Within PBEsol+DMFT, a gallium substitutional on tin (site 2 of 3) in S6Se2Sn3V (#10) (1 of 6 replaced) is found to have a max. long-lived d moment (PM state) of 0.624 Bohr magnetons and a largest equal-time local magnetic moment of any d shell of 1.838 Bohr magnetons.
Within PBEsol+DMFT, Co2MnNi12 (#12) is found to have a max. long-lived d moment (PM state) of 3.118 Bohr magnetons and a largest equal-time local magnetic moment of any d shell of 3.396 Bohr magnetons.
Within PBEsol+DMFT, NV8 (#136) is found to have a max. long-lived d moment (PM state) of 0.237 Bohr magnetons, a largest equal-time local magnetic moment of any d shell of 1.910 Bohr magnetons and a QP mass enhancement of 1.346.
Within PBEsol+DMFT, C6Mn2N6Ru (#162) is found to have a max. long-lived d moment (PM state) of 4.769 Bohr magnetons and a largest equal-time local magnetic moment of any d shell of 4.793 Bohr magnetons.
Within PBEsol+DMFT, the (110) surface of CrIrAl2 (Fm-3m) (8.5 Å film) is found to have a max. long-lived d moment (PM state) of 3.843 Bohr magnetons and a largest equal-time local magnetic moment of any d shell of 4.006 Bohr magnetons.
Sn substituting for Ga in FeCo2Ga (Fm-3m) (1 in 8) was studied in PBEsol+DMFT, where its max. long-lived d moment (PM state) equals 2.588 Bohr magnetons and its largest equal-time local magnetic moment of any d shell equals 2.789 Bohr magnetons.
A neutral vacancy on the titanium sublattice in CNTiZr (#160) (periodic cell with 28 atoms) was studied in PBEsol+DMFT, where its max. long-lived d moment (PM state) equals 0.083 Bohr magnetons and its largest equal-time local magnetic moment of any d shell equals 1.454 Bohr magnetons.
The (100) surface of VW (P4/nmm) (9.2 Å film) was studied in PBEsol+DMFT, where its max. long-lived d moment (PM state) equals 0.686 Bohr magnetons, its largest equal-time local magnetic moment of any d shell equals 2.071 Bohr magnetons and its QP mass enhancement equals 1.278.
A gallium substitutional on arsenic in AsNiPt5 (#47) (1 of 4 replaced) was studied in PBEsol+DMFT, where its max. long-lived d moment (PM state) equals 0.521 Bohr magnetons and its largest equal-time local magnetic moment of any d shell equals 1.065 Bohr magnetons.
Within PBEsol+DMFT, Br5MoORb2 (#107) is found to have a max. long-lived d moment (PM state) of 0.933 Bohr magnetons and a largest equal-time local magnetic moment of any d shell of 1.762 Bohr magnetons.
Within PBEsol+DMFT, Ni substituting for Fe (12-fold site) in Fe5GaP (P4/mmm) (1 in 20) is found to have a max. long-lived d moment (PM state) of 2.167 Bohr magnetons and a largest equal-time local magnetic moment of any d shell of 2.508 Bohr magnetons.
Rh substituting for Cu in L12 AuCu3 (Pm-3m) (4.17% Rh) was studied in PBEsol+DMFT, where its max. long-lived d moment (PM state) equals 0.090 Bohr magnetons and its largest equal-time local magnetic moment of any d shell equals 1.110 Bohr magnetons.
A (110)-oriented slab of AlCr (~11 Å thick, outermost Al replaced by Ga) was studied in PBEsol+DMFT, where its max. long-lived d moment (PM state) equals 3.145 Bohr magnetons and its largest equal-time local magnetic moment of any d shell equals 3.496 Bohr magnetons.
Within PBEsol+DMFT, CoFe (110) (#221) (film 7.9 angstroms in thickness) is found to have a max. long-lived d moment (PM state) of 2.612 Bohr magnetons and a largest equal-time local magnetic moment of any d shell of 2.804 Bohr magnetons.
An iron substitutional on germanium in β-Ge2Mo (#139) (1 of 18 replaced) was studied in PBEsol+DMFT, where its max. long-lived d moment (PM state) equals 2.677 Bohr magnetons and its largest equal-time local magnetic moment of any d shell equals 2.858 Bohr magnetons.
Within PBEsol+DMFT, a ruthenium substitutional on aluminum in D03 AlFe3 (1 of 8 replaced) is found to have a max. long-lived d moment (PM state) of 2.252 Bohr magnetons and a largest equal-time local magnetic moment of any d shell of 2.562 Bohr magnetons.
Te6Ti2Zr (#162) was studied in PBEsol+DMFT, where its max. long-lived d moment (PM state) equals 0.119 Bohr magnetons, its largest equal-time local magnetic moment of any d shell equals 1.532 Bohr magnetons and its QP mass enhancement equals 1.119.
Within PBEsol+DMFT, CGa2Ti6 (#225) is found to have a max. long-lived d moment (PM state) of 0.254 Bohr magnetons, a largest equal-time local magnetic moment of any d shell of 1.631 Bohr magnetons and a QP mass enhancement of 1.232.
CoAu8 (I4/mmm) was studied in PBEsol+DMFT (remark: not the ground state), where its max. long-lived d moment (PM state) equals 1.880 Bohr magnetons and its largest equal-time local magnetic moment of any d shell equals 1.958 Bohr magnetons.
Mg6MnO8 (Fm-3m) was studied in PBEsol+DMFT, where its max. long-lived d moment (PM state) equals 2.982 Bohr magnetons and its largest equal-time local magnetic moment of any d shell equals 3.181 Bohr magnetons.
A neutral vacancy on the vanadium sublattice in FeGaSe8V3 (#160) (periodic cell with 26 atoms) was studied in PBEsol+DMFT (remark: doubtful: the cells may differ in a second way, such as a distortion that only some of them made, so their differences needn't come from the stated change), where its max. long-lived d moment (PM state) equals 1.865 Bohr magnetons and its largest equal-time local magnetic moment of any d shell equals 2.338 Bohr magnetons.
Within PBEsol+DMFT, C7Nb2Ta3V2 (#160) is found to have a max. long-lived d moment (PM state) of 0.207 Bohr magnetons and a largest equal-time local magnetic moment of any d shell of 1.786 Bohr magnetons.
Sr substituting for Na (site 1 of 2) in Na2MnSiO4 (Pc) (1 in 8) was studied in PBEsol+DMFT, where its max. long-lived d moment (PM state) equals 4.838 Bohr magnetons and its largest equal-time local magnetic moment of any d shell equals 4.854 Bohr magnetons.
Within PBEsol+DMFT, corundum-type O3V2 is found to have a max. long-lived d moment (PM state) of 1.627 Bohr magnetons and a largest equal-time local magnetic moment of any d shell of 2.060 Bohr magnetons.